interstitial O near the interface of amorphous Al2O3 on amorphous InGaZnO4, 0.9 Å into the amorphous Al2O3 from interface 2, bonded to 2 O at charge +2, bonded to 3 Al at charge -2 / r²SCAN (remark: one site in one model; the glass itself may hold the carrier; not converged with the cell's size; its depth differs with its charge; the same calculation in HSE06 missed its lab check) / +1/0 CTL referenced to the VBM of amorphous InGaZnO4: 0.47 eV
O vacancy with 2 neighboring O replaced by 2 N, near the a-SiO2/a-InGaZnO4 interface, within non-crystalline SiO2, 1.6 Å from interface no. 1 / HISS (remark: one site in one model; includes a wider rearrangement of the stack; the same calculation in HSE06 missed its lab check) / +3/+1 CTL referenced to the VBM of amorphous InGaZnO4: 2.36 eV / +1/0 CTL referenced to the VBM of amorphous InGaZnO4: 2.70 eV